formula & space group & functional & result & experiment \\
\hline
Sc$_{2}$RhPtAl$_{4}$ & No. 38 & DFT (r2SCAN) & C$_{44}$ 45.7 GPa; C$_{55}$ 65.3 GPa; C$_{66}$ 94.3 GPa & - \\
C$_{8}$H$_{8}$N$_{18}$O$_{8}$ & No. 2 & r2SCAN+rVV10 & C$_{24}$ 5.2 GPa; C$_{25}$ -2.0 GPa; C$_{26}$ -6.1 GPa; C$_{34}$ 9.6 GPa; C$_{35}$ 3.8 GPa; C$_{36}$ 5.3 GPa & - \\
C8H10N4NiO6S2 & P-1 & r2SCAN+rVV10 & C$_{11}$ 69.2 GPa; C$_{12}$ 33.5 GPa; C$_{13}$ 21.0 GPa; C$_{22}$ 42.9 GPa; C$_{23}$ 31.2 GPa; C$_{33}$ 67.4 GPa & - \\
La$_{5}$Te$_{7}$ & No. 12 & r2SCAN+rVV10 & C$_{46}$ -3.9 GPa & - \\
Ce$_{2}$SiO$_{4}$Te & No. 57 & r2SCAN+U & C$_{44}$ 50.9 GPa; C$_{55}$ 46.9 GPa; C$_{66}$ 45.8 GPa & - \\
CuInMo$_{2}$O$_{8}$ & No. 15 & DFT (r2SCAN) & C$_{44}$ 53.1 GPa; C$_{55}$ 63.3 GPa; C$_{66}$ 28.0 GPa; C$_{15}$ 8.3 GPa; C$_{25}$ -3.1 GPa; C$_{35}$ 9.0 GPa & - \\
CrV$_{3}$S$_{6}$ & No. 2 & DFT (r2SCAN) & C$_{45}$ -0.6 GPa; C$_{46}$ -1.2 GPa; C$_{56}$ -2.4 GPa & - \\
La$_{2}$Ir$_{2}$Al & No. 71 & DFT (r2SCAN) & C$_{44}$ 13.0 GPa; C$_{55}$ 19.6 GPa; C$_{66}$ 30.8 GPa & - \\
LiH & No. 225 & DFT (r2SCAN) & C$_{11}$ 83.6 GPa; C$_{12}$ 12.6 GPa; C$_{44}$ 51.7 GPa & C11 = 67.2 GPa (298 K, adiabatic, 7Li isotope), C12 = 14.93 GPa (single crystal, 298 K, 7Li isotope, adiabatic), C44 = 45.9 GPa (single crystal, 298 K, 7Li isotope, adiabatic) \\
CaScF$_{5}$ & No. 15 & DFT (r2SCAN) & C$_{44}$ 30.5 GPa; C$_{55}$ 59.0 GPa; C$_{66}$ 14.9 GPa; C$_{15}$ 59.3 GPa; C$_{25}$ -18.7 GPa; C$_{35}$ -21.4 GPa & - \\
LaFeSi & No. 129 & DFT (r2SCAN) & C$_{11}$ 127 GPa; C$_{12}$ 30.7 GPa; C$_{13}$ 46.4 GPa; C$_{33}$ 75.1 GPa; C$_{44}$ 21.3 GPa; C$_{66}$ 59.9 GPa & - \\
Ca$_{3}$Pd$_{4}$P$_{4}$ & No. 71 & DFT (r2SCAN) & C$_{11}$ 128 GPa; C$_{12}$ 53.8 GPa; C$_{13}$ 74.3 GPa; C$_{22}$ 185 GPa; C$_{23}$ 99.1 GPa; C$_{33}$ 191 GPa & - \\
Ta$_{3}$Nb$_{4}$W$_{2}$ & No. 12 & DFT (r2SCAN) & C$_{46}$ -0.9 GPa & - \\
pentahydrite (MgSO$_{4}$·5H$_{2}$O) & - & r2SCAN+rVV10 & C$_{11}$ 50.5 GPa; C$_{12}$ 25.7 GPa; C$_{13}$ 17.9 GPa; C$_{22}$ 67.3 GPa; C$_{23}$ 19.4 GPa; C$_{33}$ 50.3 GPa & - \\
RbSc5Te8 & C2/m & r2SCAN+rVV10 & C$_{11}$ 59.9 GPa; C$_{12}$ 18.9 GPa; C$_{13}$ 23.3 GPa; C$_{22}$ 73.2 GPa; C$_{23}$ 19.5 GPa; C$_{33}$ 58.2 GPa & - \\
FeIr$_{2}$ & No. 12 & DFT (r2SCAN) & C$_{44}$ 185 GPa; C$_{55}$ 127 GPa; C$_{66}$ 193 GPa; C$_{15}$ 31.5 GPa; C$_{25}$ 9.2 GPa; C$_{35}$ -58.3 GPa & - \\
BaCrF$_{7}$ & No. 14 & r2SCAN+U & C$_{44}$ 14.5 GPa; C$_{55}$ 16.2 GPa; C$_{66}$ 13.1 GPa; C$_{15}$ 4.3 GPa; C$_{25}$ -4.0 GPa; C$_{35}$ -1.1 GPa & - \\
Cu5Au6Ga & P2/m & DFT (r2SCAN) & C$_{46}$ 1.5 GPa & - \\
YPtIn$_{2}$ & No. 63 & DFT (r2SCAN) & C$_{44}$ 55.2 GPa; C$_{55}$ 79.6 GPa; C$_{66}$ 36.3 GPa & - \\
CaTi$_{4}$(AsO$_{4}$)$_{6}$ & No. 148 & DFT (r2SCAN) & C$_{15}$ 1.1 GPa & - \\
ZnIn$_{2}$Te$_{2}$Se$_{2}$ & No. 5 & r2SCAN+rVV10 & C$_{44}$ 25.0 GPa; C$_{55}$ 10.3 GPa; C$_{66}$ 23.5 GPa; C$_{15}$ 0.0 GPa; C$_{25}$ -0.1 GPa; C$_{35}$ 0.9 GPa & - \\
Ba$_{3}$ScBi$_{3}$ & No. 14 & r2SCAN+rVV10 & C$_{44}$ 15.0 GPa; C$_{55}$ 14.3 GPa; C$_{66}$ 14.7 GPa; C$_{15}$ -3.8 GPa; C$_{25}$ 0.6 GPa; C$_{35}$ -1.2 GPa & - \\
LaY2Au3 & P4/mmm & DFT (r2SCAN) & C$_{11}$ 118 GPa; C$_{12}$ 68.4 GPa; C$_{13}$ 69.8 GPa; C$_{33}$ 124 GPa; C$_{44}$ 25.5 GPa; C$_{66}$ 33.9 GPa & - \\
monoclinic double perovskite Sr$_{2}$InNbO$_{6}$ & - & DFT (r2SCAN) & C$_{46}$ -2.1 GPa & - \\